Q: What does HSE06 on r2SCAN geometries give for an O atom (bonded to 2 In, 1 Ga and 1 Zn; 3.82 Å from the defect) at an O vacancy (charge +2; the missing O was bonded to 2 In, 1 Ga and 1 Zn; nearest metals Zn at 1.9 Å, Ga at 2.0 Å, In at 2.3 Å, In at 3.1 Å and In at 3.6 Å) in a-InGaZnO4 (low density, 5.24 g/cc) (remark: such values missed their lab check; a learned potential made the glass; includes a lasting rearrangement of the glass)?
A: The ¹⁷O C_Q is -3.45 MHz.